Simulation summary

Q: What does r2SCAN give for a Si vacancy with added 3 H near the interface of SiO2 on the polar faces of 4H-SiC (3.2 Å into the 4H-SiC from interface 1, the Si face, (0001), of 4H-SiC against SiO2) (remark: one site in one model; this method missed its lab check)?
A: The C-H bond length (charge state -1) is 1.085 Å, the harmonic C-H stretch wavenumber (charge state -1) is 3128 cm-1, the anharmonic C-H stretch wavenumber (charge state -1) is 2998 cm-1, the harmonic C-D stretch wavenumber (charge state -1) is 2296 cm-1 and the anharmonic C-D stretch wavenumber (charge state -1) is 2226 cm-1.